Computed values

r²SCAN gives a Zn atom (bonded to 4 O; 3.19 Å from the defect) at an O vacancy holding one H (charge -1; as H on metal; the missing O was bonded to 2 In and 2 Zn; nearest metals Zn at 1.8 Å, Zn at 1.9 Å, In at 2.1 Å, In at 2.5 Å and Zn at 3.6 Å) in amorphous In-Ga-Zn oxide (In:Ga:Zn = 4:2:3) (remark: not checked against measurements; a learned potential made the glass; it may ionize in a larger cell; metals trap two of the electrons, and in HSE06 such forms are almost never as stable as charge +1; without the cell's charged background, about 0.2 eV higher per unit of positive charge; with the core hole its sign may differ) an initial-state Zn 1s binding-energy shift (relative to its element's mean in the defect-free film) of 0.05 eV and an initial-state Zn 1s binding-energy shift (relative to the same atom without the defect) of 0.21 eV.
RPBE//r2SCAN+rVV10 predicts that pristine rutile TiO2(110) after substitution of 2 Cl for each of 7.8 O/nm² (1.15 nm² cell) (remark: a rebuilt layer, which a real surface needn't reach; sensitive to the slab's thickness) has a shift of the vacuum level from the unmodified surface (against the potential deep in the slab) of 1.39 eV.
RPBE at r2SCAN's lattice predicts that the hydrogen–chlorine complex (H_i–Cl_O) in α-aluminum oxide (charge 0, C1 symmetry, local vibrational mode: the highest of 3, an asymmetric Al-H-Al stretch) (remark: rough, as the stretch pulls hard on its neighbours) has a harmonic wavenumber (80-site cell, one k-point) of 2426 cm-1.
HSE06 on r2SCAN geometries gives an O atom (bonded to 1 In and 3 Zn; 2.61 Å from the defect) at an O vacancy holding one H (charge -1; as H on metal; the missing O was bonded to 4 In; nearest metals In at 1.9 Å, In at 2.1 Å, In at 2.3 Å, In at 2.6 Å and Zn at 3.1 Å) in a-In-Zn-O (cation ratio In:Zn = 1:1) (remark: such values missed their lab check; a learned potential made the glass; it may ionize in a larger cell; metals trap two of the electrons, and in HSE06 such forms are almost never as stable as charge +1; the sign means little, as η is near 1) a quadrupole coupling C_Q of ¹⁷O of 2.12 MHz.